Simulation summary

Re<sub>4</sub>Rh<sub>3</sub>Ge in P-6m2, No. 187 by r²SCAN => mass density 16.41 g/cc, E<sub>compound</sub> − E<sub>competing</sub> phases 300 meV/atom, energy of cohesion 6.28 eV/atom, DOS at the Fermi level 0.71 per eV per atom
WO<sub>3</sub> in C2, No. 5 by r²SCAN+rVV10 => mass density 7.42 g/cc, E<sub>compound</sub> − E<sub>competing</sub> phases -65 meV/atom, energy of cohesion 6.56 eV/atom [measured: WO3 (P21/c): density = 7.16 g/cm³, cohesive energy = 2439.8 kJ/mol (atomisation enthalpy at 298 K)]
Y<sub>6</sub>C<sub>2</sub>I<sub>7</sub> in C2/m, No. 12 by r²SCAN+rVV10 => mass density 5.46 g/cc, E<sub>compound</sub> − E<sub>competing</sub> phases -9 meV/atom, energy of cohesion 4.75 eV/atom, DOS at the Fermi level 0.26 per eV per atom
Mn<sub>2</sub>Cr<sub>2</sub>VSe<sub>6</sub> in R-3, No. 148 by r²SCAN => mass density 5.62 g/cc, energy of cohesion 3.94 eV/atom
Al<sub>6</sub>Si<sub>4</sub>C<sub>7</sub>N<sub>2</sub> in R-3m, No. 166, without spin polarization by r²SCAN => mass density 3.12 g/cc, energy of cohesion 5.87 eV/atom, DOS at the Fermi level 0.04 per eV per atom
LaNiGeH in Cc, No. 9 by PBE => mass density 6.84 g/cc, E<sub>compound</sub> − E<sub>competing</sub> phases 27 meV/atom, energy of cohesion 4.39 eV/atom, DOS at the Fermi level 0.74 per eV per atom
Na<sub>2</sub>Pb<sub>3</sub>Se<sub>5</sub> in C2/m, No. 12 by r²SCAN => mass density 6.58 g/cc, energy of cohesion 3.08 eV/atom, DOS at the Fermi level 0.557 per eV per atom
CsInBr<sub>4</sub> in I-4, No. 82 by r²SCAN => mass density 4.05 g/cc, E<sub>compound</sub> − E<sub>competing</sub> phases 13 meV/atom, energy of cohesion 2.81 eV/atom
LuAuSe2 in P2/c by r²SCAN+rVV10 => mass density 8.85 g/cc, E<sub>compound</sub> − E<sub>competing</sub> phases 100 meV/atom, energy of cohesion 4.68 eV/atom
LiY<sub>2</sub>B<sub>6</sub> in Pmma, No. 51 by r²SCAN => mass density 4.20 g/cc, energy of cohesion 5.71 eV/atom, DOS at the Fermi level 0.21 per eV per atom
Eu<sub>2</sub>RhPd in Amm2, No. 38 by r²SCAN => mass density 9.02 g/cc, E<sub>compound</sub> − E<sub>competing</sub> phases 62 meV/atom, energy of cohesion 3.99 eV/atom, DOS at the Fermi level 1.88 per eV per atom
RbS in Immm, No. 71 by r²SCAN+rVV10 => mass density 2.68 g/cc, E<sub>compound</sub> − E<sub>competing</sub> phases 15 meV/atom, energy of cohesion 3.04 eV/atom [measured: RbS (phase not stated): density = 2.79 g/cm³]
NiMn<sub>2</sub>P<sub>3</sub>O<sub>9</sub>F<sub>3</sub> in P-3m1, No. 164 by r²SCAN+rVV10 => mass density 3.64 g/cc, E<sub>compound</sub> − E<sub>competing</sub> phases 26 meV/atom, energy of cohesion 5.18 eV/atom
Sr2C3ON4(CO3) in P1 by r²SCAN+rVV10 => mass density 3.39 g/cc, energy of cohesion 6.01 eV/atom
Pb2FeReO6 in I4/mmm by r²SCAN+U => mass density 9.78 g/cc, E<sub>compound</sub> − E<sub>competing</sub> phases 51 meV/atom, DOS at the Fermi level 0.26 per eV per atom
half-Heusler YPdBi in F-43m by r²SCAN+rVV10 => mass density 9.11 g/cc, E<sub>compound</sub> − E<sub>competing</sub> phases -143 meV/atom, energy of cohesion 4.83 eV/atom
CaBeSi in P63/mmc by r²SCAN => mass density 2.25 g/cc, energy of cohesion 3.91 eV/atom, DOS at the Fermi level 0.21 per eV per atom
tetragonal LaOF in P4/nmm, No. 129 by r²SCAN => mass density 5.97 g/cc, E<sub>compound</sub> − E<sub>competing</sub> phases -58 meV/atom, energy of cohesion 6.71 eV/atom [measured: LaOF (phase not stated): density = 6.02 g/cm³]
Ni3MnO4 in Pm-3m by r²SCAN+U => mass density 6.37 g/cc, E<sub>compound</sub> − E<sub>competing</sub> phases 38 meV/atom
La2Ni2I in P63/mmc by r²SCAN+rVV10 => mass density 6.76 g/cc, E<sub>compound</sub> − E<sub>competing</sub> phases 6 meV/atom, energy of cohesion 4.71 eV/atom, DOS at the Fermi level 0.80 per eV per atom
Y<sub>3</sub>Ni<sub>2</sub>PtAl<sub>3</sub> in P-62m, No. 189 by r²SCAN => mass density 6.50 g/cc, E<sub>compound</sub> − E<sub>competing</sub> phases 47 meV/atom, energy of cohesion 5.00 eV/atom, DOS at the Fermi level 0.81 per eV per atom
Cl<sub>2</sub>·H<sub>2</sub>O in P2<sub>1</sub>, No. 4 by r²SCAN+D4 => mass density 1.79 g/cc, E<sub>compound</sub> − E<sub>competing</sub> phases 26 meV/atom
Be<sub>2</sub>MoF<sub>6</sub> in Amm2, No. 38 by r²SCAN+U => mass density 2.39 g/cc, E<sub>compound</sub> − E<sub>competing</sub> phases 131 meV/atom
CsNiI<sub>3</sub> in P6<sub>3</sub>/mmc, No. 194 by r²SCAN+rVV10 => mass density 5.20 g/cc, E<sub>compound</sub> − E<sub>competing</sub> phases 3 meV/atom, energy of cohesion 2.93 eV/atom